BK3S3 in P21/c, No. 14, neutral vacancy on the B sublattice, B-rich conditions / r²SCAN+rVV10 / defect formation energy without geometry optimisation: 4.84 eV / variation of the total magnetic moment: 1 μ_B
Ba3NF3 in P21/m, interstitial H / r²SCAN with HSE06 band edges / ε(+/-) − Ev: 1.69 eV / Ec − ε(+/-): 0.59 eV